Computed values

1. Ba$_{3}$O$_{24}$Sr$_{5}$Ti$_{8}$ in P4/mmm, neutral antisite titanium on the strontium sublattice (site 2 of 4), supercell size: 40 atoms: r2SCAN net spin magnetic moment per cell 1.999 μB, maximum local spin moment 1.620 μB
2. LiMnPO4 in Cmcm, Cu substituting for Mn, 1 in 4: r2SCAN (remark: not the ground state; doubtful: the moment doesn't fit the electron count, so bands are partly filled on this k-mesh) net spin magnetic moment per cell 15.24 μB, maximum local spin moment 4.480 μB
3. Ba2CuBiO6 in I4/mmm, neutral O vacancy (site 1 of 2), 40-atom cell: HSE06 (remark: doubtful) net spin magnetic moment per cell 0.250 μB, maximum local spin moment 0.289 μB
4. Ca$_{2}$O$_{7}$Ru$_{2}$ in I4$_{1}$/amd, gadolinium-for-calcium substitution, 1/8 substitution: HSE06 (remark: doubtful: the run may have ended in a false, metastable or unconverged electronic or spin state) net spin magnetic moment per cell 4 μB
5. wadsleyite (Mg2SiO4) in Imma, Cr substituting for Si, 1 in 4: PBEsol net spin magnetic moment per cell 1.999 μB
6. orthorhombic cadmium diphosphide, iron-for-cadmium substitution, dopant: Fe, 25%: PBEsol+SOC net spin magnetic moment per cell 3.998 μB, maximum local spin moment 3.128 μB, largest orbital moment magnitude on any atom 0.078 μB
7. MgNa$_{2}$Se$_{4}$Zr in P2/m, neutral zirconium vacancy defect, supercell size: 32 atoms: r2SCAN (remark: doubtful: the moment doesn't fit the electron count, so bands are partly filled on this k-mesh) net spin magnetic moment per cell 2.997 μB, maximum local spin moment 0.413 μB
8. montroydite (mercury oxide) in Pnma, manganese-for-mercury substitution, 1/16 substitution: r2SCAN+rVV10 (remark: doubtful: the moment doesn't fit the electron count, so bands are partly filled on this k-mesh) net spin magnetic moment per cell 4.037 μB, maximum local spin moment 3.355 μB